DFT results

baddeleyite-type hafnium oxide, Nb–H defect pair (Nb(Hf)–H(i)), charge 0, C1 symmetry, local vibrational mode: the 3rd highest of 3; DFT (r2SCAN); fractional contribution of the defect's hydrogen atom to the kinetic energy of the mode: 0.91
HfO2:Cd (Pca2₁, 9.38% cation-site substitution, 4.69% of O sites vacant for charge balance), stress-free, one quasi-random Hf29Cd3O61 cell, single domain, axis 1 the long one and 3 along the polarization as counted from fluorite; r2SCAN+rVV10 (remark: not checked against measurements); stiffness coefficient C44: 76 GPa; stiffness coefficient C55: 59 GPa; stiffness coefficient C66: 102 GPa
polar orthorhombic (Pca21) Hf0.5Zr0.5O2 with Al on 3.12% of the cation sites, Ga on 3.12% of the cation sites and compensating vacancies on 1.56% of the O sites, stress-free, one quasi-random Hf15Zr15AlGaO63 cell, lowest unconstrained path found for polarization reversal in 32 formula units; HSE06 on r2SCAN+rVV10 geometries; calculated E_gap (at the transition state): 5.1 eV
hydroxylated α-cristobalite SiO2(101) (single silanols, 4.9 OH/nm²), band of the bend of OH bonded to Si (mixed with the rock of CH3 bonded to N; the highest in wavenumber of 3 such; one mode per cell) at the reacting site after the step O-H* + HfCp(NMe2)3 → O-Hf(C5H5)(NMe2)2* + HNMe2, 1.6 nm² cell; r2SCAN+rVV10 (remark: such values missed their lab check in r2SCAN+rVV10; the product may have lower forms); harmonic vibrational wavenumber ν̃: 1186 cm-1
subsurface interstitial B under the Ru(0001) surface, 1.7 B atoms/nm², most stable site 2.15 to 4.3 Å deep; BEEF-vdW on rescaled rev-vdW-DF2 geometries (remark: the same calculation in rev-vdW-DF2 missed its lab check on pure metals); E_abs = E(host + B) − E(host) − [E(BH3, gas) − 3/2 E(H2, gas)]: 0.16 eV; energy relative to the B adatom: 1.02 eV
gaseous MoO(NH2), name: amidooxomolybdenum; B2GP-PLYP-D3(BJ)//ωB97X-D3(BJ) (remark: not checked against measurements; spin-contaminated); vertical EA: 0.72 eV; adiabatic electron affinity: 0.82 eV; VDE of the anion: 0.79 eV
cyclo[CH(SiCl2)CHCHCHCH] adsorbed on Ni/Si-terminated NiSi(010) (axes b < a < c); rev-vdW-DF2; nearest surface Ni distance from adsorbate Si: 2.22 angstrom; nearest surface Si distance from adsorbate C: 1.94 angstrom; nearest surface Ni distance from adsorbate C: 2.21 angstrom; longest intra-adsorbate Cl-Si bond length: 2.14 angstrom; Si-C bond length of the adsorbed species: 1.90 angstrom; largest C-C bond length inside the adsorbate: 1.56 angstrom
hydroxylated α-Al2O3(0001) surface with 15.3 bridging OH groups per nm², C atom (bonded to 3 H and Al; one of 2 alike) of intact adsorbed AlHMe2, coverage 0.73 per nm²; r2SCAN ΔSCF on r2SCAN+rVV10 geometries (remark: not checked against measurements); core-level C 1s binding-energy shift (relative to C bonded to 3 H and Al in gaseous AlHMe2): -2.04 eV; initial-state part of the C 1s shift (relative to C bonded to 3 H and Al in gaseous AlHMe2): -1.09 eV; final-state (screening) part of the C 1s shift (relative to C bonded to 3 H and Al in gaseous AlHMe2): -0.95 eV